Computed values

| Compound | Method | Remark | Result |
|---|---|---|---|
| germanium(111)/tantalum digermanide interface | r2SCAN with HSE06 band edges | - | φ$_{Bn}$ 0.667 eV; φ$_{Bp}$ -0.0144 eV |
| osmium(0001)–zirconium silicate (101) interface | r2SCAN+rVV10 | - | film–substrate separation 2.28 Å |
| monolayer antimonene on Cu(100) | r2SCAN+rVV10 with HSE06 band edges | this method failed a lab check: a barrier's change between two contacts, against spectra | φ$_{Bn}$ 0.759 eV; φ$_{Bp}$ 0.710 eV |
| P4/nmm HfSiS(001) on P6$_3$22 SrTa$_4$O$_{11}$(11$\bar{2}$2) | r2SCAN+rVV10 | - | shortest distance across the interface 2.16 Å; interface dipole 0.305 eV |
| P$\bar{3}$m1 tin diselenide (0001) on P6$_3$/mmc molybdenum diselenide (0001), fit 2 | r2SCAN+rVV10 with HSE06 band edges | - | VBO (SnSe$_2$ − MoSe$_2$) -0.805 eV; CBO (SnSe$_2$ − MoSe$_2$) -0.938 eV |
| P4$_2$/mnm tin dioxide (100) on R$\bar{3}$c aluminum fluoride (01$\bar{1}$2) | r2SCAN+rVV10 | - | work of separation W$_{sep}$ 1.41 J/m2; shortest distance across the interface 1.93 Å; interface dipole -2.25 eV |
| Fm$\bar{3}$m strontium oxide (100) on I$\bar{4}$3m lithium orthoniobate (100) | r2SCAN+rVV10 with HSE06 band edges | - | VBO (SrO − Li$_3$NbO$_4$) 0.563 eV; CBO (SrO − Li$_3$NbO$_4$) -0.146 eV |
| P6$_3$/mmc titanium(0001) on P6$_3$/mmc SrIn$_2$P$_2$(0001) | r2SCAN+rVV10 | - | shortest distance across the interface 2.61 Å; interface dipole 0.345 eV |
| Fm$\bar{3}$m platinum(111) on R$\bar{3}$c gallium oxide (0001) | r2SCAN+rVV10 | - | shortest distance across the interface 2.48 Å; interface dipole 0.557 eV |
| P6$_3$/mmc zirconium(0001) on R$\bar{3}$c aluminum fluoride (11$\bar{2}$0), fit 3 | r2SCAN+rVV10 | - | shortest distance across the interface 2.09 Å; interface dipole -2.01 eV |
| P6/mmm tantalum diboride (10$\bar{1}$1) on P6$_3$/mmc tungsten diselenide (0001) | r2SCAN+rVV10 | - | shortest distance across the interface 2.87 Å; interface dipole 0.327 eV |
| P63/mmc Ti2AlC(0001) on R3m MoS2(0001) | r2SCAN+rVV10 with HSE06 band edges | this method failed a lab check: a barrier's change between two metals on one substrate | φ$_{Bn}$ 0.515 eV; φ$_{Bp}$ 0.896 eV |